First-principles data

An O atom (neighbours Zn at 1.92 Å (which has 4 O), Zn at 1.95 Å (4 O), Zn at 1.99 Å (4 O), Zn at 2.03 Å (4 O); 3.13 Å from the defect) at an O vacancy (charge +2; the missing O was bonded to 2 In and 2 Zn; nearest metals In at 2.2 Å, In at 2.4 Å, Zn at 2.7 Å, Zn at 2.9 Å and Zn at 3.1 Å) in melt-quenched amorphous InGaZnO₄ (quench rate 270 K/ps) was studied in HSE06 on r²SCAN geometries (remark: such values missed their lab check; a learned potential made the glass), where its quadrupole coupling C_Q of ¹⁷O equals 1.08 MHz and its field-gradient asymmetry η equals 0.50.
MoO2Cl2 adsorbed on a full inhibitor layer of benzotriazole (bound by benzotriazole + OH* → C6H4N3* + H2O; 2.1 per nm²) on amorphous SiO₂ surface with an OH density of 4.1 nm⁻² (10 Pa gas pressure, 1.45 nm² cell) was studied in transition-state theory on HSE06-D3(BJ)//r²SCAN+rVV10 (remark: not checked against measurements; one patch of a glass that a learned potential made; the slab has a lower form; with estimated vibrations), where its log10 of the equilibrium fractional coverage by the intact molecule, ignoring reactions (400 °C) equals -4.1.